First-principles data

When an O atom (neighbours Ga at 1.77 Å (which has 4 O), Ga at 1.79 Å (4 O)) in amorphous oxide of Ga and Zn in the atomic ratio 5:1 (quenched, defect-free, sample ID 2) is calculated with LAK ΔSCF on r²SCAN geometries (remark: not checked against measurements; a learned potential made the glass), the O 1s XPS binding energy shift vs. the mean over O atoms in the defect-free film is -0.88 eV.

We ran rev-vdW-DF2//r²SCAN+rVV10 on the reaction Mo(CO)6 → Mo(CO)6* (between the inhibitors) at a full inhibitor layer of pyridine (bound by pyridine → C5H4N* + ½ H2; 4.6 per nm²), less one molecule per cell, on bare (110) face of molybdenum (in-plane cell area 1.54 nm²) (remark: not checked against measurements; other bonds change too) and found that its ΔE_rxn (separated reactants → adsorbed products) is -1.59 eV.

We ran ωB97M-V/SMD//B3LYP-D4 on the wet-etch step in which HCl in water breaks the Ge-O bond of the GeO2 cluster model GeCl(OH)2-OGeH3 (associative reaction path, 1 M etchant as a preformed complex, 3 added explicit waters) (remark: this method missed its lab check) and found that its reactant-complex free energy at 25 °C, referenced to the free reactants is 11.2 kJ mol⁻¹, its ΔG‡(TS1) vs. separated reactants (Ge–Cl formation, 25 °C) is 32.4 kJ mol⁻¹, its ΔG(INT1, adduct) at 25 °C relative to separated reactants is 23.2 kJ mol⁻¹, its G_rel of intermediate 2 (adduct, 25 °C, reference: reactants at infinite separation) is 13.5 kJ mol⁻¹, its free energy at 25 °C of the third activated complex (cleavage of the Ge-O bond) with the separated reactants taken as zero is 28.3 kJ mol⁻¹ and its ΔG of the product complex vs. separated reactants (25 °C) is 15.5 kJ mol⁻¹.

When gaseous RuBr2 (name: ruthenium dibromide) is calculated with PBE0-D3(BJ)//ωB97X-D3(BJ) (remark: not checked against measurements; a ground state's spin is unsure), the adiabatic ionization energy is 9.25 eV.

When an adlayer of atomic Al on Pt(111) (1.29 nm² cell) is calculated with rev-vdW-DF2, the work function at an adsorbate density of 14.8 nm⁻² is 4.67 eV, the average net Bader charge on each adsorbate at 14.8 nm^-2 is 0.88 e, the work function at an adsorbate density of 15.5 nm⁻² is 4.34 eV and the average net Bader charge on each adsorbate at 15.5 nm^-2 is 0.82 e.

When an O atom (bonded to 1 Ga and 2 Zn; 3.12 Å from the defect) at interstitial H (charge -1; as H on metal; nearest metals Ga at 1.6 Å, Ga at 2.1 Å, Zn at 3.3 Å, In at 3.3 Å and Ga at 3.3 Å) in amorphous InGaZnO4 (a-InGaZnO4) is calculated with HSE06 on r²SCAN geometries (remark: such values missed their lab check; a learned potential made the glass; usually not the lowest form at this charge), the C_Q(¹⁷O) is 5.07 MHz.

When the reaction HF(g) → HF(surface, split or whole) on HF-adsorbed β-Ga2O3(010) (rearranged, initially clean, 10.2 molecules/nm²) (1.37 nm² slab cell) is calculated with RPBE//r²SCAN+rVV10 (remark: not checked against measurements; a rebuilt layer, which a real surface needn't reach), the mean reaction energy between zero coverage and this coverage is -1.01 eV and the mean reaction energy between 7.3 nm⁻² and this coverage is -0.87 eV.

We ran RPBE//rev-vdW-DF2 on the reaction 2 NiCp2(g) + SiH3CH3(g) → Ni2Si(s) + 4 CpH(g) + 1/2 C2H4(g) (remark: this method missed its lab check, putting depositions too far uphill) and found that its ZPE-uncorrected reaction energy (electronic energies only) is -2.57 eV, its reaction free energy at 200 °C with each gas at 1 bar is -3.44 eV, its reaction free energy at 300 °C with each gas at 1 bar is -3.65 eV and its reaction free energy at 400 °C with each gas at 1 bar is -3.85 eV.

When IrF6 adsorbed on Ir(111) precovered with 7.8 Si per nm² (1.03 nm² cell) is calculated with RPBE//rev-vdW-DF2 (remark: the same calculation in rev-vdW-DF2 missed its lab check on clean surfaces; the surface itself rearranges; an adsorbed state may be short-lived; it may split as it lands; it binds differently on the clean surface), the ΔE_ads relative to the clean surface (positive = weaker adsorption) is -2.29 eV.

When a Si antisite on the Ru site in Ru2Si [Pnma, orthorhombic] (Wyckoff 4c site of Ru, shortest interatomic distance 2.45 Å (to Si)) is calculated with PBEsol + dilute-defect thermodynamics (remark: not checked against measurements), the E_f,eff (low T, stoichiometric composition) is 1.02 eV.

We ran PBE0-D3(BJ)//ωB97X-D3(BJ) on the gas-phase dissociation NbBr3 → NbBr2 + Br (remark: not checked against measurements) and found that its bond cleavage energy at 0 K is 3.67 eV.

When a 4-layer-thick MoS2 nanosheet with AbA-CaC-BcB-CbC stacking order (bottom-up stacking notation, uppercase anions) is calculated with optB86b-vdW (remark: not checked against measurements), the mean electrostatic potential at the atomic positions in layer 2 referenced to that in layer 1 (bottom layer counted first) is 66.5 mV, the mean electrostatic potential at the atomic positions in layer 3 referenced to that in layer 2 (bottom layer counted first) is 58.0 mV and the mean electrostatic potential at the atomic positions in layer 4 referenced to that in layer 3 (bottom layer counted first) is -7.9 mV.

When the gas-phase dissociative electron attachment e⁻ + GaMe(OMe)2 → GaMe(OMe) + OCH3⁻ is calculated with PBE0-D3(BJ)//ωB97X-D3(BJ) (remark: not checked against measurements), the thermochemical reaction threshold ΔE(0 K) is 2.26 eV.

We ran DD-PBE0 on an interstitial O2 molecule in a-InZnO with In:Zn = 1:1 (remark: a learned potential made the glass; not checked against measurements, and a related check on crystals missed) and found that its standard deviation of the (0/-2) charge transition level across sites adjacent to voids is 0.32 eV and its standard deviation of the (-1/-2) charge transition level across sites adjacent to voids is 0.31 eV.

We ran DFT (PBEsol) on the band of the bend of OH bonded to three In (the lower in wavenumber of 2 such; one mode per cell) at the reacting site before the step O-H* + MoO2Cl2 → O-MoO2Cl* + HCl on hydroxylated (111) surface of bixbyite In2O3 with a bridging OH density of 3.4 nm⁻² (1.8 nm² per periodic cell) (remark: not checked against measurements) and found that its IR intensity per cell with the field normal to the surface is 0.8 km/mol.

When the I1 stacking fault on (0001) in Zn [P63/mmc] is calculated with RPBE on r²SCAN geometries (remark: not checked against measurements), the planar fault energy is 58.3 mJ/m².